First-principles data

According to DFT-r2SCAN, molybdenum on the gallium site in chalcopyrite CuGaSe2 (I-42d, no. 122) (12.5% Mo substitution) has an a-axis lattice constant of 5.605 angstrom, a cell parameter along the c axis of 11.16 angstrom, an average bond length at the dopant site (4 nearest neighbors) of 2.447 angstrom and a lattice volume change on a per-atom basis of 0.359 %.
According to DFT-r2SCAN, a TaV5C4(100) slab (C2/m, no. 12) (18.4 Å thick film) has a calculated band gap Eg of 0.00 eV.
At the DFT-HSE06 level, the (010) surface of NaSO2Br (P21/m) (11.0 Å film) shows a calculated smallest valence-to-conduction band gap at the same k-point of 2.446 eV.
According to DFT-PBEsol, a (100)-oriented slab of KGeF3 (roughly 14 angstroms thick, using the ordered phase's crystallographic axes, outermost potassium atoms replaced by cesium) has an EA of 1.11 eV.
According to DFT-HSE06, Al4P3As (P3m1) has a calculated smallest valence-to-conduction band gap at the same k-point of 2.897 eV.
According to DFT-r2SCAN, Cr substituting for Mn in β-MnO2 (P42/mnm) (1 in 8) has an a-axis lattice constant of 4.387 angstrom, a cell parameter along the c axis of 2.865 angstrom, an average bond length at the dopant site (6 nearest neighbors) of 1.891 angstrom and a lattice volume change on a per-atom basis of 0.298 %.
According to r²SCAN+SOC, a BaMg2Si2(100) slab (I4/mmm, no. 139) (6.9 Å thick film) has an E_vac − EF of 3.47 eV.
According to DFT-HSE06, a (010)-oriented slab of InAuZrTe3 (with a thickness of about 8 Å, orientation given in the ordered crystal's own axes) (remark: doubtful) has a calculated band gap Eg of 0.22 eV.
According to r²SCAN+D3(BJ)-ATM, a two-dimensional structure of ZrS2I2 (P-1, no. 2) (thickness 1 layer) (remark: doubtful: it includes the strain energy of another functional's geometry) has an enthalpy of formation of -1.26 eV per atom.
According to DFT-r2SCAN, a neutral native bismuth interstitial in Sr8ZnBi5 (I-4, no. 82) (28-atom simulation cell, with respect to the elemental phases) (remark: doubtful: a label or description may not fit the structure that was computed) has a formation energy of -2.14 eV.
At the HSE06+D3(BJ) level, a two-dimensional structure of ordered W0.6Mo0.4S2 (Cm, no. 8) (thickness 1 layer) shows a valence band maximum below the vacuum level of 6.22 eV.
According to DFT-HSE06, titanium on the indium site in InAl4BAs6 (P3m1, no. 156) (1-in-4 replacement) (remark: doubtful) has a calculated largest Eg near the Fermi energy of 0.724 eV.
According to DFT-HSE06, a Pd4Au3Al(100) slab (I4/mmm, no. 139) (6.1 Å thick film) has a calculated band gap Eg of 0.00 eV.
According to DFT-PBEsol, indium on the aluminum site in Ag4Zn2Al (Cmmm, no. 65) (1-in-4 replacement) (remark: doubtful) has a N(E) within ~0.4 eV of EF of 0.277 states/eV per atom.
According to DFT-r2SCAN, a Ba2Pt2Al(10-11) slab (R-3m, no. 166) (15.0 Å thick film) (remark: doubtful: the cells may differ in a second way, such as a distortion that only some of them made, so their differences needn't come from the stated change) has a N(E) within ~0.2 eV of EF of 0.602 states/eV per atom.
At the DFT-PBEsol level, Ca3AuSn3Ge2 (P-62m) (remark: without LO-TO splitting) shows a maximum zone-center phonon frequency (no LO-TO splitting) of 182 cm^-1.
According to DFT-HSE06, BaSrTiS4 (P21/m) has a calculated largest Eg near the Fermi energy of 3.141 eV and a calculated energy gap between occupied and unoccupied states of 3.141 eV.
According to DFT-PBEsol, MgCu3O4 (Cmmm, no. 65) has a N(E) within ~0.4 eV of EF of 0.475 states/eV per atom, a spin polarization ratio near the Fermi energy of -4.19 % and a largest on-site spin moment of 0.611 μB.
According to DFT (LDA), a Nb6Mo(100) slab (C2/m, no. 12) (10.2 Å thick film) (remark: doubtful: it includes the strain energy of another functional's geometry) has a surface energy per unit area of 2.83 J m-2.
According to DFT-r2SCAN, a MgVN2(11-20) slab (R-3m, no. 166) (8.7 Å thick film) has a nearest-neighbor distance averaged over all atoms of 1.930 angstrom, a slab thickness between the outermost nuclei of 7.528 angstrom and a shortest interatomic distance d_min of 1.821 angstrom.
At the DFT-r2SCAN level, SrAu2SiSe4 (I222) shows a calculated largest Eg near the Fermi energy of 1.230 eV and a calculated energy gap between occupied and unoccupied states of 1.230 eV.
At the DFT-PBEsol level, a neutral molybdenum-site vacancy (site 1 of 2) in NbW3Mo2C3 (P3m1, no. 156) (36-atom simulation cell, with respect to the elemental phases) shows a formation energy of 4.07 eV.
According to DFT (LDA), Nb2BAs (P63/mmc, no. 194) has a N(E) within ~0.4 eV of EF of 0.308 states/eV per atom.
At the DFT-r2SCAN level, ordered CuS0.5Te0.5 (I-42d, no. 122) shows an atomic volume of 20.7 Å³ per atom.
At the rVV10 level, a sheet of TaWSe4 (Pmma) (1 layer) shows a N(E) within ~0.2 eV of EF of 0.572 states/eV per atom.
At the DFT-r2SCAN level, Si substituting for Al in Sc5In2Al (Fmmm) (1 in 4) shows a N(E) within ~0.4 eV of EF of 1.086 states/eV per atom.
At the DFT-PBEsol level, neutral oxygen in an interstitial position in NiAuZn6 (P4/mmm, no. 123) (32-atom simulation cell, with respect to the elemental phases) (remark: doubtful: the cell's symmetry or starting geometry may have kept it from a lower structure) shows a formation energy of 0.41 eV.
According to DFT-HSE06, β-As2Te3 (R-3m) has a calculated largest Eg near the Fermi energy of 0.492 eV and a calculated energy gap between occupied and unoccupied states of 0.492 eV. Measurements on As2Te3 (monoclinic, C2/m) find a band gap of 1.0 eV (0 K).
At the rev-vdW-DF2 level, Pd substituting for Hf in 1T-HfTe2 (P-3m1) (1 in 9) (remark: doubtful: it includes the strain energy of another functional's geometry) shows a substitutional energy of 2.41 eV.
At the DFT-r2SCAN level, germanium on the magnesium site in antifluorite Mg2C (1-in-32 replacement) shows an a-axis lattice constant of 5.414 angstrom, an average bond length at the dopant site (4 nearest neighbors) of 2.186 angstrom and a lattice volume change on a per-atom basis of -0.443 %.
At the DFT-PBEsol level, MnPtCuAl (F-43m) shows an a-axis lattice constant of 5.995 angstrom, a density of 10.50 g/cc, a nearest-neighbor distance averaged over all atoms of 2.596 angstrom and a shortest interatomic distance d_min of 2.596 angstrom.
According to DFT-PBEsol, the (10-10) surface of RhNiP (P-62m) (20.4 Å film) has a N(E) within ~0.2 eV of EF of 0.553 states/eV per atom.